DFT results

## an O vacancy near the interface of amorphous Al2O3 on amorphous SiO2, 0.5 Å into the amorphous SiO2 from interface 1, at a site bonded to 1 Al + 1 Si
hybrid DFT (HSE06) results
remark: one site in one model; a metastable level; this method missed its lab check; includes rebonding
Franck–Condon (vertical) transition level from charge +1 to 0, above Ev of a-Al2O3: 3.60 eV
relaxation energy after the vertical transition from charge +1 to 0: 2.16 eV
Franck–Condon (vertical) transition level from charge 0 to +1, above Ev of a-Al2O3: -0.11 eV
relaxation energy after the vertical transition from charge 0 to +1: 1.56 eV
configuration coordinate displacement ΔQ for the +1/0 transition: 4.0 amu^½ Å